First-principles data

ordered Ta0.5Nb2.5Ru2 in C2/m, No. 12 / r²SCAN / imaginary part of the dielectric constant due to interband transitions at 3 eV: 27 / imaginary part of the dielectric constant due to interband transitions at 5 eV: 17
Ca2NpVO6 in P2_1/c, No. 14, neptunium-237 Mössbauer spectra / r²SCAN / isomeric shift of Np referred to NpAl2: -36 mm/s
Li3V2F8 in P2_1/c, No. 14 / r2SCAN+U / density of states at the Fermi level: 0.32 per eV per atom
CuPd2O5 in C2/c, No. 15 / r²SCAN / formation energy per atom: -0.5 eV atom⁻¹
LiNbFeSn in F-43m, No. 216 / r²SCAN / atomic volume: 14 Å3/atom
PuCu2Si2 in I4/mmm, No. 139 / r²SCAN / magnitude of ms(Pu) with SOC: 4.63 Bohr magnetons
LaY9Sc2 in P4/mmm / r²SCAN / 5d orbital population per La atom (occupied states): 2.5 / band center ε_5d − EF of occupied La states: -1.03 eV / 4f orbital population per La atom (occupied states): 0.1 / band center ε_4f − EF of occupied La states: -0.48 eV / 4d orbital population per Y atom (occupied states): 2.1 / band center ε_4d − EF of occupied Y states: -0.99 eV
MnNi5Ge in P4/mmm / r²SCAN / nearest-neighbour bond length d(Ni–Ge): 2.35 Å / nearest-neighbour bond length d(Mn–Ni): 2.51 Å / nearest-neighbour spacing d(Ni–Ni): 2.51 Å
C16H12BClN2 in P21 / r2SCAN + SOC / spin splitting of the valence band: 0.00 meV / conduction-electron spin splitting: 0.00 meV
Rh3Al4 in R-3m, No. 166 / r²SCAN / optical reflectivity R at 450 nm: 52 % / optical reflectivity R at 550 nm: 55 % / optical reflectivity R at 633 nm: 56 % / optical reflectivity R at 650 nm: 57 %
ordered CaIn1.5Ga0.5 in Pmm2, No. 25 / r²SCAN / bare conduction-electron plasma energy Ep: 5.67 eV / minimum unscreened plasma energy over polarizations: 4.77 eV / lowest volume plasmon energy Ep: 12.05 eV / plasmonic quality factor −ε1/ε2 at 633 nm: 0.44 / αs (opaque sample): 35 % / daylight transmittance of a 10 nm film: 25 %
TbPtGe in Pnma, No. 62 / r²SCAN / worst-axis ρ0λ: 25.3 ×10⁻¹⁶ Ω m²
CrB-type ZrAl in Cmcm / r²SCAN / mean Bader basin volume V_Bader of Zr: 17.9 Å^3 / mean Bader basin volume V_Bader of Al: 21.4 Å^3
Ba3CeFe2O8 in P-3m1 / r2SCAN+U / mean combined spin moment of each Fe atom and the polarization it induces: 5 Bohr magnetons
ThTe3 in P2_1/m, No. 11 / r2SCAN+rVV10 / nearest-neighbour spacing d(Te–Te): 2.76 Å / nearest-neighbour bond length d(Th–Te): 3.19 Å
C8H9Cl2NO4 in P-1, No. 2 / r2SCAN+rVV10 / electron density-of-states effective mass: 7.1 m_e / 300 K effective density of conduction-band states NC: 4.8e+20 cm⁻³ / ΔE to next CB: 0.01 eV / hole effective mass: 10 m_e / mh* (DOS): 10 m_e / valence band effective density of states Nv at 300 K: 8e+20 cm⁻³
orthorhombic DyAlO3 / r²SCAN / nearest-neighbour bond length d(Al–O): 1.90 Å / nearest-neighbour bond length d(Dy–O): 2.25 Å
Ag5Mn2F12 in C2/m, No. 12 / r2SCAN+U / formation energy per atom: -1.9 eV atom⁻¹
La2Rh2Al in C2/c, No. 15 / r²SCAN / optical reflectivity R at 450 nm: 52 % / optical reflectivity R at 550 nm: 50 % / optical reflectivity R at 633 nm: 54 % / optical reflectivity R at 650 nm: 54 %
Zr3Ga3Al in C2/m, No. 12 / r²SCAN / nearest-neighbour bond length d(Ga–Al): 2.48 Å / nearest-neighbour spacing d(Ga–Ga): 2.52 Å / nearest-neighbour bond length d(Zr–Ga): 2.80 Å
CsAuNpS3 in Cmcm, No. 63 / r2SCAN+rVV10 / electron density-of-states effective mass: 6.2 m_e / 300 K effective density of conduction-band states NC: 3.8e+20 cm⁻³ / ΔE to next CB (same spin): 0.00 eV / energy separation to the opposite-spin conduction band minimum: 0.77 eV / hole effective mass: 2.0 m_e / mh* (DOS): 1.6 m_e
Lu2CuGe4O12 in P-1, No. 2 / r2SCAN+U / net magnetization: 0.1 μ_B/atom
Ba4SiP4 in P4_2/nmc, No. 137 / r2SCAN+rVV10 / 5p orbital population per Ba atom (occupied states): 6.0 / VBM-referenced center of mass of the occupied Ba 5p partial DOS: -13.17 eV / 3p orbital population per Si atom (occupied states): 2.6 / 3p orbital population per P atom (occupied states): 4.6 / VBM-referenced center of mass of the occupied P 3p partial DOS: -1.52 eV
TiFePd4 in Cmmm, No. 65 / r²SCAN / principal component of the electric field gradient at the titanium site: 0.18 ×10²¹ V/m² / EFG asymmetry parameter η at the Ti site: 0.77 / size of the Ti NMR quadrupolar coupling CQ: 1.07 MHz / Ti NQR frequency ν_NQR (highest line): 0.215 MHz / principal component of the electric field gradient at the iron site: 5.68 ×10²¹ V/m² / EFG asymmetry parameter η at the Fe site: 0.08